First-principles data

Within r2SCAN, the (100) surface of Ta2VO6 (P42/mnm) (7.1 Å film) (remark: not the ground state) is found to have an ionization energy of 4.7 eV.